DFT results

1. B2 Mo1 Ti2 in P4/mbm, tetragonal: r2SCAN Im ε_inter at ħω = 3 eV 17, Im ε_inter at ħω = 5 eV 12
2. Ti2WCo in P4/mmm: r2SCAN Im ε_inter at ħω = 0.5 eV 66, Im ε_inter at ħω = 0.75 eV 63, Im ε_inter at ħω = 1 eV 39, Im ε_inter at ħω = 1.25 eV 32, Im ε_inter at ħω = 1.5 eV 26, Im ε_inter at ħω = 2 eV 23
3. Ba2 Ca1 In3 Sn4 in P-4m2, tetragonal: r2SCAN Im ε_inter at ħω = 0.5 eV 45, Im ε_inter at ħω = 0.75 eV 31, Im ε_inter at ħω = 1 eV 21, Im ε_inter at ħω = 1.25 eV 22, Im ε_inter at ħω = 1.5 eV 24, Im ε_inter at ħω = 2 eV 19
4. NiPdF2 in R-3m: r2SCAN+U+rVV10 Im ε_inter at ħω = 0.5 eV 31, Im ε_inter at ħω = 0.75 eV 22, Im ε_inter at ħω = 1 eV 7.2, Im ε_inter at ħω = 1.25 eV 4.7, Im ε_inter at ħω = 1.5 eV 6.8, Im ε_inter at ħω = 2 eV 4.1
5. Ca1 Cu6 Ga6 in Immm, orthorhombic: r2SCAN Im ε_inter at ħω = 3 eV 14, Im ε_inter at ħω = 5 eV 7.0
6. B1 C1 Fe1 Sc1 in P4/nmm, tetragonal: r2SCAN Im ε_inter at ħω = 0.5 eV 51, Im ε_inter at ħω = 0.75 eV 28, Im ε_inter at ħω = 1 eV 22, Im ε_inter at ħω = 1.25 eV 19, Im ε_inter at ħω = 1.5 eV 16, Im ε_inter at ħω = 2 eV 16
7. NiRuGa2 in Fm-3m: r2SCAN Im ε_inter at ħω = 3 eV 12, Im ε_inter at ħω = 5 eV 6.7
8. Co1 Cu1 Mn4 S8 in F-43m, cubic: r2SCAN Im ε_inter at ħω = 0.5 eV 51, Im ε_inter at ħω = 0.75 eV 22, Im ε_inter at ħω = 1 eV 12, Im ε_inter at ħω = 1.25 eV 8.9, Im ε_inter at ħω = 1.5 eV 7.1, Im ε_inter at ħω = 2 eV 7.2
9. Ge1 Mo1 Ti1 in Pnma, orthorhombic: r2SCAN Im ε_inter at ħω = 0.5 eV 70, Im ε_inter at ħω = 0.75 eV 39, Im ε_inter at ħω = 1 eV 34, Im ε_inter at ħω = 1.25 eV 26, Im ε_inter at ħω = 1.5 eV 26, Im ε_inter at ħω = 2 eV 26
10. N1 Y2 in R-3m, rhombohedral: r2SCAN+rVV10 Im ε_inter at ħω = 3 eV 4.9, Im ε_inter at ħω = 5 eV 4.9
11. C2 Pu2 Th1 in R-3m, rhombohedral: r2SCAN Im ε_inter at ħω = 3 eV 11, Im ε_inter at ħω = 5 eV 6.1
12. CaMgGa4 in Immm: r2SCAN Im ε_inter at ħω = 0.5 eV 20, Im ε_inter at ħω = 0.75 eV 13, Im ε_inter at ħω = 1 eV 26, Im ε_inter at ħω = 1.25 eV 28, Im ε_inter at ħω = 1.5 eV 32, Im ε_inter at ħω = 2 eV 46
13. Ca1 Pt1 Si3 Y1 in Imm2, orthorhombic: r2SCAN Im ε_inter at ħω = 3 eV 13, Im ε_inter at ħω = 5 eV 8.9
14. Bi12 In1 Rh4 in Im-3, cubic: r2SCAN+rVV10 Im ε_inter at ħω = 3 eV 18, Im ε_inter at ħω = 5 eV 6.3
15. Bi1 Ca5 in Cmmm, orthorhombic: r2SCAN Im ε_inter at ħω = 0.5 eV 25, Im ε_inter at ħω = 0.75 eV 20, Im ε_inter at ħω = 1 eV 23, Im ε_inter at ħω = 1.25 eV 22, Im ε_inter at ħω = 1.5 eV 17, Im ε_inter at ħω = 2 eV 10
16. Ge2 Pd1 Sc6 in P-62m, hexagonal: r2SCAN Im ε_inter at ħω = 0.5 eV 44, Im ε_inter at ħω = 0.75 eV 34, Im ε_inter at ħω = 1 eV 34, Im ε_inter at ħω = 1.25 eV 23, Im ε_inter at ħω = 1.5 eV 20, Im ε_inter at ħω = 2 eV 11